Crystal & Symmetry & Case & Functional & Remark & Result \\
\hline
Si(111) covered with hydrogen except at the reacting site & - & band of the Si-H stretch of SiH bonded to three Si (2 modes per cell) beside the reacting site before the step SiHCl3(g) → SiHCl2* + Cl* (at two neighbouring top atoms (bare Si and bare Si)), simulation cell of 1.2 nm² & GGA-PBEsol & - & intensity-weighted band centre (harmonic) 2090 cm-1 \\
amorphous phase of In-Ga-Zn-O with 3:1:1 cation stoichiometry & - & O atom (bonded to 3 In and 1 Zn; 3.24 Å from the defect) at an O vacancy with one H 3.9 Å away (charge +1; as H on metal; the missing O was bonded to 1 In and 3 Zn; the metals nearest to the vacant site are Zn at 2.0 Å, Zn at 2.1 Å, Zn at 2.4 Å, In at 2.5 Å and In at 3.0 Å) & LAK on r2SCAN geometries & such values missed their lab check; a learned potential made the glass & electric quadrupole coupling constant C_Q of the O-17 nucleus -1.95 MHz \\
OH-terminated amorphous SiO$_2$ (4.1 OH nm⁻²) & - & Cl atom (in Cl4W; bonded to W; one of 4 alike) of the adsorbed product of the step O-H* + O-WCl5* → (O)2WCl4* + HCl (earlier: WCl6 binds at O-H and loses Cl as HCl), adsorbed at a surface density of 0.69 × 10¹⁴ per cm² & HSE06 ΔSCF on r2SCAN+rVV10 geometries & its lab check passed, but had no case like this; one small patch, and a learned potential made the glass; the surface is metastable, as it has a lower form; the product may have lower forms; less sure, as electrons probably drifted into a level that the hole pulls down & E$_B$(Cl 2p3/2) (adsorbate-free surface E$_{vac}$ = 0, calibrated to one experimental line) 204.79 eV \\
reaction cyclo[C(CH2)CCHCHCH]* → cyclo[C(CH)CCHCHCH]* + H* on Si-terminated PtSi(011) (axes b < a < c) precovered with 15.8 Si per nm² & - & A = 1.58 nm² & r2SCAN+rVV10//rev-vdW-DF2 & the same calculation in rev-vdW-DF2 missed its lab check on clean surfaces' barriers; the surface itself rearranges; the layer rearranges into a higher form than its reference, and a lower one may exist; the search may have missed a lower arrangement of the layer & activation barrier relative to the adsorbed reactant 1.47 eV; change in transition-state energy from the clean surface, with both energies relative to the gas -0.05 eV \\
amorphous Ga2O3 & - & O atom (bonded to 3 Ga; 3.19 Å from the defect) at an O vacancy (charge 0; the missing O was bonded to 3 Ga; nearest metals Ga at 2.1 Å, Ga at 2.1 Å, Ga at 2.3 Å, Ga at 3.0 Å and Ga at 3.2 Å) & HSE06 on r2SCAN geometries & such values missed their lab check; a learned potential made the glass & electric quadrupole coupling constant C_Q of the O-17 nucleus 5.69 MHz \\
boron nitride (BN) & P6$_3$mc, no. 186 & wurtzite phase, under uniaxial tensile stress in the [10-10] direction & r²SCAN & - & length of the most stretched B–N bond at 0% tensile strain 1.561 Å; length of the most stretched B–N bond at 1% tensile strain 1.573 Å; length of the most stretched B–N bond at 2.5% tensile strain 1.593 Å; length of the most stretched B–N bond at 5% tensile strain 1.632 Å; length of the most stretched B–N bond at 7.5% tensile strain 1.677 Å; length of the most stretched B–N bond at 8.8% tensile strain 1.709 Å \\
indium in place of an nickel atom in amorphous Ni$_{50}$Zr$_{50}$ & - & averaged over sites & RPBE on r2SCAN geometries & not checked against measurements; a learned potential made the glass; only 2 sites gave a value & formation energy of the substitutional atom, bulk In and Ni references 1.23 eV \\
alpha-aluminum(III) oxide & - & substitutional hafnium on the aluminum site adjacent to the aluminum vacancy, charge -3, spin 1/2, about C1 symmetry, nucleus: Al with 6 O at 1.85 to 2.01 Å, 3.62 Å from the atom with the most spin & PBEsol on HSE06 geometries & the isotropic part lacks core polarization & isotropic component of the aluminum-27 hyperfine interaction 19.0 MHz; ²⁷Al dipolar hyperfine coupling b (A$_∥$ = a$_{iso}$ + 2b) 1.55 MHz \\